{"formula": "O3-NaRhO2", "sg": "No. 166", "case": "ε_biax = +2% in the (11-20) plane", "xc": "PET-OMat-S (machine-learned potential)", "ΔE vs. the undeformed cell [meV/atom]": 6.019, "mean biaxial stress (tension positive) [GPa]": 4.238}
{"formula": "Heusler TiNi2Ga", "sg": "Fm-3m", "xc": "PBEsol", "bulk modulus K [GPa]": 186}
{"formula": "B2 cobalt aluminide", "sg": "No. 221", "xc": "PBEsol", "electronic density of states near the Fermi level (within about 0.2 eV) [states/eV per atom]": 0.402, "average Fermi velocity [10⁵ m/s]": 2.944, "Drude plasma energy ħω_p averaged over directions [eV]": 4.030, "(ρλ)_avg over directions [10⁻¹⁶ Ω m²]": 17.00}
{"formula": "ordered Ge0.25Si0.75", "sg": "No. 42", "xc": "HSE06", "remark": "doubtful: the step to a band edge, which was taken from another method's bands, may not hold here", "calculated VBM–CBM gap [eV]": 0.68}